Al3 Ru2 (space group I4/mmm), interstitial C diffusion, along the slowest direction, in the (001) plane; PBEsol + harmonic transition-state theory on rescaled r2SCAN geometries and vibrations (remark: not checked against measurements); log₁₀[D(100 °C)/(m² s⁻¹)] -32.5; log₁₀[D(400 °C)/(m² s⁻¹)] -20.7; log₁₀[D(800 °C)/(m² s⁻¹)] -15.2; diffusion Ea (local Arrhenius slope, 400 °C) 1.96 eV; common logarithm of the diffusion frequency factor D₀ in m²/s at 400 °C -6.0
PtAl2 (space group Fm-3m), O migration by the interstitial mechanism; PBEsol + harmonic transition-state theory on rescaled r2SCAN geometries and vibrations (remark: not checked against measurements; the lowest interstitial has a host atom off its site, which may take a high barrier to reach; in the undisturbed crystal it would dissolve less, bind to vacancies more strongly and perhaps move faster; reaching this path from the most stable site may cost more); log₁₀[D(100 °C)/(m² s⁻¹)] -19.6; log₁₀[D(400 °C)/(m² s⁻¹)] -14.3; log₁₀[D(800 °C)/(m² s⁻¹)] -11.8; diffusion Ea (local Arrhenius slope, 400 °C) 0.88 eV; common logarithm of the diffusion frequency factor D₀ in m²/s at 400 °C -7.7
Zr (space group P63/mmc), interstitial C diffusion, transport along [001], the axis of lowest mobility; RPBE + harmonic transition-state theory on rescaled r2SCAN geometries and vibrations (remark: the same calculation in r2SCAN missed its lab check on diffusivities); log₁₀[D(100 °C)/(m² s⁻¹)] -36.4; log₁₀[D(400 °C)/(m² s⁻¹)] -22.8; log₁₀[D(800 °C)/(m² s⁻¹)] -16.4; diffusion Ea (local Arrhenius slope, 400 °C) 2.27 eV; common logarithm of the diffusion frequency factor D₀ in m²/s at 400 °C -5.8
W (space group Pm-3n), interstitial C diffusion; PBEsol + harmonic transition-state theory on rescaled r2SCAN geometries and vibrations (remark: the same calculation in r2SCAN missed its lab check on diffusivities); log₁₀[D(100 °C)/(m² s⁻¹)] -17.4; log₁₀[D(400 °C)/(m² s⁻¹)] -12.6; log₁₀[D(800 °C)/(m² s⁻¹)] -10.4; diffusion Ea (local Arrhenius slope, 400 °C) 0.80 eV; common logarithm of the diffusion frequency factor D₀ in m²/s at 400 °C -6.6
an extra H atom in amorphous Ru72B28, mean over cells, no tunneling; r2SCAN + harmonic transition-state theory (remark: this method missed its lab check on diffusion barriers; for H in metallic glasses such barriers are mostly above the measured ones; a learned potential made the glass; may be off by several orders of magnitude); common logarithm of the diffusion coefficient D (m² s⁻¹) at 25 °C -19.3; common logarithm of the diffusion coefficient D (m² s⁻¹) at 100 °C -16.7; common logarithm of the diffusion coefficient D (m² s⁻¹) at 400 °C -12.3
C1 Zr1 (space group Fm-3m), interstitial O diffusion, resting state: O_C + kicked-out C; r2SCAN + harmonic transition-state theory (remark: not checked against measurements; most of the impurity would be trapped at vacancies, so a measured diffusivity would be lower; reaching this path from the most stable site may cost more); log₁₀[D(100 °C)/(m² s⁻¹)] -39.0; log₁₀[D(400 °C)/(m² s⁻¹)] -25.0; log₁₀[D(800 °C)/(m² s⁻¹)] -18.6; diffusion Ea (local Arrhenius slope, 400 °C) 2.32 eV; common logarithm of the diffusion frequency factor D₀ in m²/s at 400 °C -7.7
Nb (space group Im-3m), F migration by the interstitial mechanism; r2SCAN+rVV10 + harmonic transition-state theory on rescaled r2SCAN geometries and vibrations (remark: not checked against measurements); log₁₀[D(100 °C)/(m² s⁻¹)] -15.3; log₁₀[D(400 °C)/(m² s⁻¹)] -11.7; log₁₀[D(800 °C)/(m² s⁻¹)] -10.0; diffusion Ea (local Arrhenius slope, 400 °C) 0.60 eV; common logarithm of the diffusion frequency factor D₀ in m²/s at 400 °C -7.2
an extra O atom in amorphous Ti35Si22N43, mean over cells, no tunneling; r2SCAN + harmonic transition-state theory (remark: not checked against measurements; mostly host atoms move at a saddle, so the prefactor is poor; a most stable site has a host atom moved to another place, and a lower one may have been missed; a site's energy may be too low, if the glass itself settled; a cell of the glass isn't fully settled; the settled glass's own saddles weren't calculated, which makes the barrier unsure; for H in metallic glasses such barriers are mostly above the measured ones; a learned potential made the glass; may be off by several orders of magnitude); common logarithm of the diffusion coefficient D (m² s⁻¹) at 25 °C -47.3; common logarithm of the diffusion coefficient D (m² s⁻¹) at 100 °C -39.2; common logarithm of the diffusion coefficient D (m² s⁻¹) at 400 °C -24.6
Mo1 Si2 (space group I4/mmm), interstitial S diffusion, highest-D direction, (001) in-plane; r2SCAN + harmonic transition-state theory (remark: not checked against measurements; most of the impurity would be trapped at vacancies, so a measured diffusivity would be lower); log₁₀[D(100 °C)/(m² s⁻¹)] -21.3; log₁₀[D(400 °C)/(m² s⁻¹)] -14.9; log₁₀[D(800 °C)/(m² s⁻¹)] -11.9; diffusion Ea (local Arrhenius slope, 400 °C) 1.06 eV; common logarithm of the diffusion frequency factor D₀ in m²/s at 400 °C -6.9
Si1 Ti1 (space group Pnma), interstitial P diffusion, fastest direction: [010]; r2SCAN+rVV10 + harmonic transition-state theory on rescaled r2SCAN geometries and vibrations (remark: not checked against measurements; most of the impurity would be trapped at vacancies, so a measured diffusivity would be lower); log₁₀[D(100 °C)/(m² s⁻¹)] -26.6; log₁₀[D(400 °C)/(m² s⁻¹)] -17.7; log₁₀[D(800 °C)/(m² s⁻¹)] -13.6; diffusion Ea (local Arrhenius slope, 400 °C) 1.47 eV; common logarithm of the diffusion frequency factor D₀ in m²/s at 400 °C -6.7
Al3 Ni2 (space group P-3m1), interstitial Ar diffusion, transport along [001], the axis of lowest mobility; RPBE + harmonic transition-state theory on rescaled r2SCAN geometries and vibrations (remark: not checked against measurements; one saddle of the network is mostly a move of host atoms, with an assumed prefactor; most of the impurity would be trapped at vacancies, so a measured diffusivity would be lower; reaching this path from the most stable site may cost more); log₁₀[D(100 °C)/(m² s⁻¹)] -43.0; log₁₀[D(400 °C)/(m² s⁻¹)] -26.2; log₁₀[D(800 °C)/(m² s⁻¹)] -18.5; diffusion Ea (local Arrhenius slope, 400 °C) 2.78 eV; common logarithm of the diffusion frequency factor D₀ in m²/s at 400 °C -5.4
Al3 Sc1 (space group Pm-3m), interstitial Br diffusion, resting state: Br_Al + kicked-out Al; PBEsol + harmonic transition-state theory on rescaled r2SCAN geometries and vibrations (remark: not checked against measurements; the small cell strains the saddle, raising its energy; most of the impurity would be trapped at vacancies, so a measured diffusivity would be lower); log₁₀[D(100 °C)/(m² s⁻¹)] -22.8; log₁₀[D(400 °C)/(m² s⁻¹)] -16.0; log₁₀[D(800 °C)/(m² s⁻¹)] -12.8; diffusion Ea (local Arrhenius slope, 400 °C) 1.13 eV; common logarithm of the diffusion frequency factor D₀ in m²/s at 400 °C -7.5
C1 Ta2 (space group P-3m1), interstitial B diffusion, transport along [001], the axis of lowest mobility; PBEsol + harmonic transition-state theory on rescaled r2SCAN geometries and vibrations (remark: not checked against measurements; one saddle of the network is mostly a move of host atoms, with an assumed prefactor; a lower path may have been missed); log₁₀[D(100 °C)/(m² s⁻¹)] -59.3; log₁₀[D(400 °C)/(m² s⁻¹)] -35.5; log₁₀[D(800 °C)/(m² s⁻¹)] -24.5; diffusion Ea (local Arrhenius slope, 400 °C) 3.94 eV; common logarithm of the diffusion frequency factor D₀ in m²/s at 400 °C -6.0
Ta (space group Im-3m), S migration by the interstitial mechanism; RPBE + harmonic transition-state theory on rescaled r2SCAN geometries and vibrations (remark: not checked against measurements); log₁₀[D(100 °C)/(m² s⁻¹)] -21.9; log₁₀[D(400 °C)/(m² s⁻¹)] -15.1; log₁₀[D(800 °C)/(m² s⁻¹)] -12.0; diffusion Ea (local Arrhenius slope, 400 °C) 1.12 eV; common logarithm of the diffusion frequency factor D₀ in m²/s at 400 °C -6.7
Si2 Ta1 (space group P6222), interstitial P diffusion, P kicks out Si and occupies its site en route, direction of slowest transport, parallel to the (001) plane; r2SCAN + harmonic transition-state theory (remark: not checked against measurements; one saddle of the network is mostly a move of host atoms, with an assumed prefactor; most of the impurity would be trapped at vacancies, so a measured diffusivity would be lower); log₁₀[D(100 °C)/(m² s⁻¹)] -18.8; log₁₀[D(400 °C)/(m² s⁻¹)] -13.1; log₁₀[D(800 °C)/(m² s⁻¹)] -10.5; diffusion Ea (local Arrhenius slope, 400 °C) 0.94 eV; common logarithm of the diffusion frequency factor D₀ in m²/s at 400 °C -6.1
IrAl (space group Pm-3m), He migration by the interstitial mechanism; RPBE + harmonic transition-state theory on rescaled r2SCAN geometries and vibrations (remark: not checked against measurements; the real crystal is probably full of vacancies, unlike this ideal one; most of the impurity would be trapped at vacancies, so a measured diffusivity would be lower); log₁₀[D(100 °C)/(m² s⁻¹)] -17.3; log₁₀[D(400 °C)/(m² s⁻¹)] -12.3; log₁₀[D(800 °C)/(m² s⁻¹)] -10.0; diffusion Ea (local Arrhenius slope, 400 °C) 0.84 eV; common logarithm of the diffusion frequency factor D₀ in m²/s at 400 °C -6.0
N1 Ta2 (space group P-31m), interstitial B diffusion, in its stable configuration B displaces N and occupies its site, in the direction of fastest diffusion, which lies in the (001) plane; r2SCAN+rVV10 + harmonic transition-state theory on rescaled r2SCAN geometries and vibrations (remark: not checked against measurements; the lowest interstitial has a host atom off its site, which may take a high barrier to reach; in the undisturbed crystal it would dissolve less, bind to vacancies more strongly and perhaps move faster; reaching this path from the most stable site may cost more); log₁₀[D(100 °C)/(m² s⁻¹)] -47.2; log₁₀[D(400 °C)/(m² s⁻¹)] -29.2; log₁₀[D(800 °C)/(m² s⁻¹)] -20.8; diffusion Ea (local Arrhenius slope, 400 °C) 2.99 eV; common logarithm of the diffusion frequency factor D₀ in m²/s at 400 °C -6.8
Nb1 Si2 (space group P6222), interstitial P diffusion, P kicks out Si and occupies its site en route, direction of slowest transport, parallel to the (001) plane; r2SCAN+rVV10 + harmonic transition-state theory on rescaled r2SCAN geometries and vibrations (remark: not checked against measurements; one saddle of the network is mostly a move of host atoms, with an assumed prefactor; most of the impurity would be trapped at vacancies, so a measured diffusivity would be lower); log₁₀[D(100 °C)/(m² s⁻¹)] -19.0; log₁₀[D(400 °C)/(m² s⁻¹)] -13.2; log₁₀[D(800 °C)/(m² s⁻¹)] -10.6; diffusion Ea (local Arrhenius slope, 400 °C) 0.94 eV; common logarithm of the diffusion frequency factor D₀ in m²/s at 400 °C -6.2
V2N (space group P-31m), B migration by the interstitial mechanism, in the slowest direction, along [001]; r2SCAN+rVV10 + harmonic transition-state theory on rescaled r2SCAN geometries and vibrations (remark: not checked against measurements; the lowest interstitial has a host atom off its site, which may take a high barrier to reach; in the undisturbed crystal it would dissolve less, bind to vacancies more strongly and perhaps move faster; one saddle of the network is mostly a move of host atoms, with an assumed prefactor); log₁₀[D(100 °C)/(m² s⁻¹)] -42.8; log₁₀[D(400 °C)/(m² s⁻¹)] -26.5; log₁₀[D(800 °C)/(m² s⁻¹)] -18.9; diffusion Ea (local Arrhenius slope, 400 °C) 2.71 eV; common logarithm of the diffusion frequency factor D₀ in m²/s at 400 °C -6.2
one fluorine atom introduced into the amorphous Ta36Si14N50 structure, over-barrier hopping only, averaged over simulation cells; PBEsol + harmonic transition-state theory on rescaled r2SCAN geometries and vibrations (remark: not checked against measurements; a cell of the glass isn't fully settled; the settled glass's own saddles weren't calculated, which makes the barrier unsure; a most stable site has a host atom moved to another place, and a lower one may have been missed; for H in metallic glasses such barriers are mostly above the measured ones; a learned potential made the glass; may be off by several orders of magnitude); common logarithm of the diffusion coefficient D (m² s⁻¹) at 25 °C -48.2; common logarithm of the diffusion coefficient D (m² s⁻¹) at 100 °C -39.9; common logarithm of the diffusion coefficient D (m² s⁻¹) at 400 °C -25.1
Ti (space group P63/mmc), interstitial P diffusion, transport along [001], the axis of lowest mobility; r2SCAN + harmonic transition-state theory (remark: not checked against measurements; most of the impurity would be trapped at vacancies, so a measured diffusivity would be lower; reaching this path from the most stable site may cost more); log₁₀[D(100 °C)/(m² s⁻¹)] -19.8; log₁₀[D(400 °C)/(m² s⁻¹)] -13.3; log₁₀[D(800 °C)/(m² s⁻¹)] -10.3; diffusion Ea (local Arrhenius slope, 400 °C) 1.07 eV; common logarithm of the diffusion frequency factor D₀ in m²/s at 400 °C -5.3
Ni3 Si1 (space group Pm-3m), interstitial I diffusion, resting state: I_Si + kicked-out Si; r2SCAN+rVV10 + harmonic transition-state theory on rescaled r2SCAN geometries and vibrations (remark: not checked against measurements; the lowest interstitial has a host atom off its site, which may take a high barrier to reach; the whole cell distorts with the interstitial, so it may depend much on the cell's size; the small cell strains the interstitial, raising its energy; the small cell strains the saddle, raising its energy; one saddle of the network is mostly a move of host atoms, with an assumed prefactor; a lower path may have been missed; most of the impurity would be trapped at vacancies, so a measured diffusivity would be lower; reaching this path from the most stable site may cost more); log₁₀[D(100 °C)/(m² s⁻¹)] -36.7; log₁₀[D(400 °C)/(m² s⁻¹)] -24.0; log₁₀[D(800 °C)/(m² s⁻¹)] -18.1; diffusion Ea (local Arrhenius slope, 400 °C) 2.12 eV; common logarithm of the diffusion frequency factor D₀ in m²/s at 400 °C -8.1
one chlorine atom introduced into the amorphous Ta4N structure, over-barrier hopping only, averaged over simulation cells; r2SCAN + harmonic transition-state theory (remark: not checked against measurements; a most stable site has a host atom moved to another place, and a lower one may have been missed; for H in metallic glasses such barriers are mostly above the measured ones; a learned potential made the glass; may be off by several orders of magnitude); common logarithm of the diffusion coefficient D (m² s⁻¹) at 25 °C -57.5; common logarithm of the diffusion coefficient D (m² s⁻¹) at 100 °C -47.4; common logarithm of the diffusion coefficient D (m² s⁻¹) at 400 °C -29.3
Mo1 N1 (space group Pnma), interstitial Br diffusion, ground state Br_N with the N atom pushed out, slow axis [001]; RPBE + harmonic transition-state theory on rescaled r2SCAN geometries and vibrations (remark: not checked against measurements; the small cell strains the interstitial, raising its energy; the small cell strains the saddle, raising its energy; the barrier along one axis is at rougher settings; one hop wasn't confirmed by a DFT saddle, so a barrier may be higher; a lower path may have been missed; most of the impurity would be trapped at vacancies, so a measured diffusivity would be lower); log₁₀[D(100 °C)/(m² s⁻¹)] -68.7; log₁₀[D(400 °C)/(m² s⁻¹)] -40.9; log₁₀[D(800 °C)/(m² s⁻¹)] -28.1; diffusion Ea (local Arrhenius slope, 400 °C) 4.60 eV; common logarithm of the diffusion frequency factor D₀ in m²/s at 400 °C -6.5